DFT results

When Ge₅SiV₃ (C2, no. 5) is calculated with PET-MAD-S 1.6 (machine-learned potential), the E_form is -0.16 eV atom⁻¹.
When NbO₅Ta (P2₁/m, no. 11) is calculated with SevenNet-l3i5 (machine-learned potential), the E_form is -2.68 eV atom⁻¹.
When Ag₃Al₄Co₄CuNi₄ (Immm, no. 71) is calculated with MACE-MPA-0 (machine-learned potential), the E_form is -0.10 eV atom⁻¹.
When AgBPdPt (R3m, no. 160) is calculated with PET-OMAD-S (machine-learned potential), the E_form is -0.14 eV atom⁻¹.
When C₂Nb₃ (P4/mbm, no. 127) is calculated with PET-MAD-S 1.6 (machine-learned potential), the E_form is -0.33 eV atom⁻¹.
When As₂Ni₄P₂PdRh₃ (I4mm, no. 107) is calculated with PET-OMat-S (machine-learned potential), the E_form is -0.49 eV atom⁻¹.
We ran MACE-MPA-0 (machine-learned potential) on AgAuCu₄Ga₂Te₈ (Imm2, no. 44) and found that its E_form is -0.18 eV atom⁻¹.
When Ba₃In₄Sr₂ (P-3m1, no. 164) is calculated with DFT (r2SCAN), the E_form is -0.47 eV atom⁻¹.
When Heusler Rh2CuSn (Fm-3m) is calculated with hybrid DFT (HSE06) (remark: doubtful: it includes the strain energy of another functional's geometry), the E_form is -0.54 eV atom⁻¹.
When MgLa2Y (P4mm) is calculated with BLYP (remark: doubtful: it includes the strain energy of another functional's geometry), the E_form is -0.03 eV atom⁻¹.
When Ba₃OSn (Imma, no. 74) is calculated with DFT (LDA) (remark: doubtful: it includes the strain energy of another functional's geometry), the E_form is -1.63 eV atom⁻¹.
When C₆MoNb₂W₃ (Pmm2, no. 25) is calculated with SCAN (remark: doubtful: it includes the strain energy of another functional's geometry), the E_form is -0.13 eV atom⁻¹.
We ran DFT (r2SCAN) on FePtSc₂ (P4/mmm, no. 123) and found that its E_form is -0.65 eV atom⁻¹.
We ran vdW-DF-cx on Bi₂CdSr₂ (Cmc2₁, no. 36) (remark: doubtful: it includes the strain energy of another functional's geometry) and found that its E_form is -0.80 eV atom⁻¹.
We ran DFT-PBEsol on Co₂PtSi₂ (P4/mbm, no. 127) and found that its E_form is -0.58 eV atom⁻¹.
When Ag₆Ba₂Sr (P6/mmm, no. 191) is calculated with DFT-PBEsol, the E_form is -0.24 eV atom⁻¹.
When Ga₄SSeSi₂ (I-4, no. 82) is calculated with DFT-PBEsol, the E_form is -0.23 eV atom⁻¹.
When TiNb2N3 (P-6m2) is calculated with rev-vdW-DF2 (remark: doubtful: it includes the strain energy of another functional's geometry), the E_form is -1.51 eV atom⁻¹.
When GaIr₃Y₂ (P6₃/mmc, no. 194) is calculated with hybrid DFT (HSE06) (remark: doubtful: it includes the strain energy of another functional's geometry), the E_form is -0.95 eV atom⁻¹.
When CdSn₈ (I4/mmm, no. 139) is calculated with DFT (r2SCAN), the E_form is 0.22 eV atom⁻¹.
When Cu₃Ir₂Ru₃ (P-3m1, no. 164) is calculated with DFT (r2SCAN), the E_form is 0.10 eV atom⁻¹.
When ordered Nb₃Al₀.₅Ga₀.₅ (Pm-3, no. 200) is calculated with DFT-PBEsol, the E_form is -0.20 eV atom⁻¹.
We ran BEEF-vdW on Pt₃V₂Zn (P4/mmm, no. 123) (remark: doubtful: it includes the strain energy of another functional's geometry) and found that its E_form is -0.52 eV atom⁻¹.
When MnRu₂Ta₃ (P4/mmm, no. 123) is calculated with r2SCAN-L (remark: doubtful: it includes the strain energy of another functional's geometry), the E_form is -0.30 eV atom⁻¹.
When N₂WZr (P-6, no. 174) is calculated with DFT-PBEsol, the E_form is -1.19 eV atom⁻¹.
We ran DFT-PBEsol on CaAu2Al (Pnma) and found that its E_form is -0.70 eV atom⁻¹.
We ran DFT (r2SCAN) on K₂O₄PTl (I-42m, no. 121) and found that its E_form is -2.11 eV atom⁻¹.
When Ba₃P₂S₈ (P-3m1, no. 164) is calculated with SG4 (remark: doubtful: it includes the strain energy of another functional's geometry), the E_form is -1.26 eV atom⁻¹.
We ran DFT-PBEsol on Ge₃La₂O₂Sc₄ (I4/mmm, no. 139) and found that its E_form is -1.72 eV atom⁻¹.
We ran PET-OMat-S (machine-learned potential) on Ba₃H₄Sb₄Sr (P1, no. 1) and found that its E_form is -0.63 eV atom⁻¹.
When PoTl₂ (P3, no. 143) is calculated with rVV10, the E_form is -0.19 eV atom⁻¹.
We ran DFT-PBEsol on Ca₄Ga₈GeSn₃ (I4/mmm, no. 139) and found that its E_form is -0.36 eV atom⁻¹.